Calculated properties

| Crystal | Symmetry | System | Functional | Remark | Result |
|---|---|---|---|---|---|
| Sn4Se3Te | - | sheet | HSE | - | calculated smallest direct gap 0.974 eV; hole mass (harmonic mean over directions) 0.082 m_e |
| AgTlO2 | R-3m, No. 166 | - | SevenNet-0 (machine-learned potential) | - | lowest optical phonon at the zone centre (negative if imaginary) 60.72 cm⁻¹ |
| Sc2MnZrO6 | R3, No. 146 | - | BEEF-vdW | doubtful: it includes the strain energy of another functional's geometry | formation energy -3.12 eV per atom |
| strontium silicofluoride (SrSiF6) | R-3, No. 148 | - | GGA-PBEsol | - | volume 15.1 Å³ per atom |